Calculated properties

Within ωB97X-D3(BJ), the gas-phase NbH₃Cl₂ + SiH₄ ligand-exchange product complex before dissociation into NbH₄Cl and SiH₃Cl (singlet spin state) is found to have a Nb-Cl distance (bond that the reaction breaks) of 4.25 Å, a Nb-Cl Mayer bond order (bond that the reaction breaks) of 0.04, a Si-H distance (bond that the reaction breaks) of 3.35 Å, a Si-H Mayer bond order (bond that the reaction breaks) of 0.00, a Nb-H distance (bond that the reaction forms) of 1.73 Å and a Nb-H Mayer bond order (bond that the reaction forms) of 0.93.